Simulation summary

CHCCHCO adsorbed on the Si-terminated CoSi2(111) surface by detailed balance with unit sticking on r2SCAN+rVV10//rev-vdW-DF2 (remark: the same calculation in rev-vdW-DF2 missed its lab check on binding energies) → log10 of the desorption rate constant in s⁻¹ (200 °C) -17.0, log10 of the desorption rate constant in s⁻¹ (300 °C) -10.4, log10 of the desorption rate constant in s⁻¹ (400 °C) -5.9
SiSiSi* → Si2* + Si* on Ru(0001) by RPBE//rev-vdW-DF2 (remark: not checked against measurements; an adsorbate's atoms are at most weakly bonded to each other) → reaction energy (each species adsorbed separately) 0.00 eV